Crystal & Functional & Remark & Electronic dielectric constant & ε(0) \\
\hline
amorphous As40Se40Te20 & r2SCAN+rVV10 & a learned potential made the glass & 10.5 & 16.0 \\
melt-quenched amorphous Al–Si–Ca–O (28.3 at.% Al, 7.1 at.% Si, 3.9 at.% Ca and 60.6 at.% O) & r2SCAN+rVV10 & a learned potential made the glass & 2.68 & 8.40 \\
amorphous Si oxynitride with 49% N & r2SCAN+rVV10 & a learned potential made the glass & 3.06 & 5.99 \\
amorphous Ge23P7Se39S31 & r2SCAN+rVV10 & a learned potential made the glass & 5.53 & 7.36 \\
melt-quenched amorphous Zn–Ga–Al–O (24.2 at.% Zn, 13 at.% Ga, 7.6 at.% Al and 55.2 at.% O) & r2SCAN+rVV10 & a learned potential made the glass & 3.62 & 11.5 \\
melt-quenched amorphous Si–Ba–P–O (17.4 at.% Si, 8.7 at.% Ba, 8.7 at.% P and 65.2 at.% O) & r2SCAN+rVV10 & a learned potential made the glass & 2.48 & 7.30 \\
melt-quenched amorphous In–Al–W–Zn–O (20.5 at.% In, 9.5 at.% Al, 4.6 at.% W, 3.4 at.% Zn and 62 at.% O) & r2SCAN+rVV10 & a learned potential made the glass & 3.96 & 16.5 \\
amorphous Si71Ba29 oxide & r2SCAN+rVV10 & a learned potential made the glass & 2.55 & 8.12 \\
melt-quenched amorphous Si–B–Al–O (20.8 at.% Si, 11.5 at.% B, 3.6 at.% Al and 64.2 at.% O) & r2SCAN+rVV10 & a learned potential made the glass & 2.19 & 3.92 \\
melt-quenched amorphous SiB:H (37 at.% Si, 35 at.% B and 28 at.% H, 2.081 g/cm3) & r2SCAN+rVV10 & a learned potential made the glass & 13.7 & 16.9 \\
melt-quenched amorphous Hf–Lu–O (26.1 at.% Hf, 8.7 at.% Lu and 65.2 at.% O) & r2SCAN+rVV10 & a learned potential made the glass & 4.21 & 19.7 \\
amorphous Hf93Pb7 oxide & r2SCAN+rVV10 & a learned potential made the glass & 4.48 & 20.0 \\